At the r²SCAN level, Ti2Si3S (Cmcm) shows a density of 4.03 g/cm³, an energy above competing phases of 32 meV/atom, a cohesive energy of 5.18 eV/atom and a states at Fermi level of 0.20 per eV per atom.

According to r²SCAN, Cs2GeTe2S (C2/m) has a density of 3.97 g/cm³, an energy above competing phases of 8 meV/atom and a cohesive energy of 3.04 eV/atom.

At the r²SCAN level, BaLuHO2 (P3_221) shows a density of 7.22 g/cm³, an energy above competing phases of 4 meV/atom and a cohesive energy of 5.54 eV/atom.

At the r²SCAN level, NiPt2Te2 (R-3m) shows a density of 12.29 g/cm³, an energy above competing phases of 103 meV/atom, a cohesive energy of 4.33 eV/atom and a states at Fermi level of 0.43 per eV per atom.

According to r2SCAN+rVV10, SnSi7 (I-42m) has a density of 3.04 g/cm³, an energy above competing phases of 59 meV/atom and a cohesive energy of 4.59 eV/atom.

According to r²SCAN, NaGe2 (C2/m) has a density of 3.94 g/cm³, an energy above competing phases of 58 meV/atom and a cohesive energy of 3.03 eV/atom.

According to r²SCAN, LiNbFeSi (F-43m) has a density of 6.29 g/cm³, an energy above competing phases of 97 meV/atom and a cohesive energy of 4.66 eV/atom.

According to r2SCAN+U, Ba5V3O13 (P-3) has a density of 4.73 g/cm³.

At the PBEsol level, CsTlCaSi4O10 (P-1) shows a density of 3.88 g/cm³ and an energy above competing phases of 0 meV/atom.

At the r2SCAN+U level, Cs4Mo4(TeO4)(SO4)7 (P3) shows a density of 3.76 g/cm³ and an energy above competing phases of 41 meV/atom.

Measurements on Mn2GeO4 (Pbam) find a density of 5.69 g/cm³ (high-pressure form, orthorhombic, X-ray density, X-ray diffraction). At the r2SCAN+U level, Mn2GeO4 (Pbam) shows a density of 5.66 g/cm³ and an energy above competing phases of 17 meV/atom.

In the lab, BaO2 (I4/mmm) shows a density of 5.43 g/cm³ (tetragonal). At the r2SCAN+rVV10 level, tetragonal BaO2 (I4/mmm) shows a density of 5.74 g/cm³, an energy above competing phases of -218 meV/atom and a cohesive energy of 4.81 eV/atom.